{"formula": "F-terminated amorphous HfO2 (6.7 F nm⁻²)", "case": "surface Hf atom (bonded to 6 O, and to F of the adsorbate; 3.7 Å below the adsorbate-free surface's top heavy atom) beside intact adsorbed MoF6, surface coverage 0.84 nm⁻²", "xc": "r2SCAN+rVV10", "remark": "one small patch, and a learned potential made the glass; the surface is metastable, as it has a lower form; a bond of the surface opens", "smallest bonded Hf–O distance [Å]": 2.00, "max. Hf-O bond distance [Å]": 2.30, "Hf(surface)-F(adsorbate) bond distance [Å]": 2.20}